We ran HSE06+D3(BJ) on C$_4$H$_6$N$_4$O$_3$Se$_2$ [No. 2] and found that its calculated band gap is 4.3 eV. We ran r2SCAN on GeSi$_3$C$_3$ [No. 160] and found that its formation energy from the elements is 0.5 eV/atom. When C$_5$H$_7$N$_{11}$O$_6$ [No. 2] (at 1 GPa) is calculated with HSE06+D3(BJ) (remark: doubtful: the cell isn't fully relaxed), the effective mass of electrons is 4.51 m₀. We ran optB86b-vdW+U+SOC on Pt$_2$ScSi$_2$ [No. 139] and found that its mean density of states in a window of roughly ±0.2 eV centred on E$_F$ is 0.535 states/eV per atom. We ran PBEsol on Cs2Ca2AsSb [P4mm] (on the lattice of Cs2Sr2AsSb) (remark: doubtful) and found that its hole effective mass m$_h$* harmonically averaged over directions is 2.093 m₀. When Ni$_4$LiSb$_2$ [No. 166] is calculated with HISS (remark: doubtful: it relaxed to a cell whose proportions differ from the given one's by over 8%), the calculated band gap is 0.0 eV. We ran BEEF-vdW on Zn2CrS4 [Fmm2] and found that its largest local spin magnetic moment μ$_{spin}$ is 1.945 μB. We ran r2SCAN on Na$_2$O [No. 227] (-2% biaxial strain in the (111) plane) and found that its calculated band gap is 1.4 eV. When Fe$_2$BaSi [No. 194] is calculated with PBEsol (remark: doubtful), the net magnetic moment μ is 0.4 μB per atom. We ran HSE03+SOC on Ga$_2$MgAg$_2$Y$_2$ [No. 1] (Cm order) (remark: doubtful: it includes the strain energy of another functional's geometry) and found that its total energy with respect to the C2/m-ordered phase is 35.93 meV per atom. When Ruddlesden-Popper FeSr$_2$O$_4$ (spins 90° spiral) is calculated with PBEsol, the net magnetic moment μ is 0.0 μB per atom. When Ga$_3$BN$_2$P$_2$ [No. 156] (at 6 GPa) is calculated with r2SCAN, the a-axis length is 3.340 angstrom, the c-axis length is 11.22 angstrom, the D$_{calc}$ is 4.749 g/cc, the mean nearest-neighbor separation is 1.962 angstrom, the shortest bond length from B to its first coordination sphere is 1.908 angstrom and the longest B–neighbour distance in the first coordination sphere is 1.983 angstrom. We ran r2SCAN on PbGe$_2$Si$_5$ [No. 25] (at 6 GPa) (remark: doubtful) and found that its optical constant k at λ = 589 nm is 0.387. We ran r2SCAN on orthorhombic TaMoRuRh5 [Pmm2] and found that its formation energy from the elements is -0.4 eV/atom. We ran rev-vdW-DF2 on Ag8In3Sn [R3m] (+3% uniaxial strain along [0001], other dimensions held) and found that its calculated band gap is 0.0 eV. We ran PBEsol on BaAs$_2$O$_6$ [No. 15] (+0.75% uniaxial strain along [001]) and found that its strain energy is 0.263 meV per atom and its uniaxial stress (tension positive) is 0.947 GPa. When NiFe$_2$Mn [No. 123] (-0.8% biaxial strain in the (001) plane) is calculated with OFR2 (remark: doubtful), the calculated band gap is 0.0 eV. We ran r2SCAN on V$_2$Sr$_3$Se$_7$ [No. 139] (at 1.5 GPa) and found that its calculated band gap is 0.0 eV. When SnCuPd$_2$ [No. 225] (on the lattice of Ni2CuSn) is calculated with LDA, the mean density of states in a window of roughly ±0.2 eV centred on E$_F$ is 0.315 states/eV per atom and the mean Fermi velocity ⟨v$_F$⟩ is 10.49 10⁵ m/s. When Al$_5$Ni$_3$Co$_3$Ge [No. 35] (on the lattice of Co3Ru3Al5Ge) is calculated with r2SCAN, the net magnetic moment μ is 0.2 μB per atom. When Pb$_3$MgS$_2$SeTe [No. 107] (+1.6% uniaxial strain along [110]) is calculated with r2SCAN, the strong optical absorption onset E$_{onset}$ at 10 μm⁻¹ is 1.793 eV, the R at 589 nm is 43.32 %, the index of refraction at 589 nm is 4.579, the optical constant k at λ = 589 nm is 1.091, the index of refraction at 193 nm is 1.332 and the optical constant k at λ = 193 nm is 1.865. When Co$_3$W [No. 223] (spins alternating (111) planes) is calculated with AM05, the mean density of states in a window of roughly ±0.2 eV centred on E$_F$ is 1.220 states/eV per atom and the largest local spin magnetic moment μ$_{spin}$ is 0.000 μB. When H$_4$NiNBr$_3$ [No. 173] is calculated with r2SCAN, the formation energy from the elements is -0.7 eV/atom. When Pb$_5$Au$_2$ [No. 166] is calculated with r2SCAN, the cell volume per atom is 29 Å^3/atom. When PbSeS [No. 115] is calculated with r2SCAN+D3(BJ) (remark: doubtful: it relaxed to a cell whose proportions differ from the given one's by over 8%), the mean density of states in a window of roughly ±0.2 eV centred on E$_F$ is 0.165 states/eV per atom, the G$_{VRH}$ is 7.63 GPa, the E$_{VRH}$ is 21.16 GPa, the elastic stiffness constant C$_{11}$ is 68.61 GPa, the elastic stiffness constant C$_{12}$ is 19.45 GPa and the elastic stiffness constant C$_{13}$ is 27.17 GPa. We ran PET-MAD-S 1.6 (machine-learned potential) on LuPo [No. 194] and found that its elastic stiffness constant C$_{44}$ is 30.40 GPa, its isotropic Poisson ratio (VRH) is 0.285, its isotropic aggregate V$_P$ is 2.779 km/s, its v$_t$ (polycrystal) is 1.523 km/s and its Θ$_D$ (elastic) is 163.3 K. When In$_2$FeS$_4$ [No. 82] (-0.5% biaxial strain in the (110) plane) is calculated with r2SCAN, the net magnetic moment μ is 0.6 μB per atom. When Ca2Nb2SnGe [Cmcm] (-0.5% uniaxial strain along [010]) is calculated with r2SCAN+SOC, the mean density of states in a window of roughly ±0.4 eV centred on E$_F$ is 0.613 states/eV per atom. When rutile SnO2 [P42/mnm] (-3% biaxial strain in the (100) plane) is calculated with r2SCAN+rVV10, the effective mass of electrons is 0.24 m₀. Measurements on unstrained SnO2 (P42/mnm) find an electron mass of 0.3 m_e (density-of-states). When Mg3BN3 [P4/mmm] (+1.5% uniaxial strain along [001]) is calculated with LDA, the calculated band gap is 0.5 eV. We ran HSE06 on cubic perovskite CaRbH$_3$ (+0.8% biaxial strain in the (001) plane) and found that its D$_{calc}$ is 2.267 g/cc, its mean nearest-neighbor separation is 2.459 angstrom, its shortest bond length from Rb to its first coordination sphere is 3.211 angstrom, its longest Rb–neighbour distance in the first coordination sphere is 3.229 angstrom and its ε$_⊥$ (normal to the (001) plane) is -0.327 %. When Ga$_4$InN$_2$As$_3$ [No. 160] (+1.2% uniaxial strain along [11-20]) is calculated with PBEsol, the a-axis length is 3.724 angstrom, the c-axis length is 46.90 angstrom, the D$_{calc}$ is 5.673 g/cc, the mean nearest-neighbor separation is 2.212 angstrom, the shortest bond length from Ga to its first coordination sphere is 1.928 angstrom and the longest Ga–neighbour distance in the first coordination sphere is 2.464 angstrom.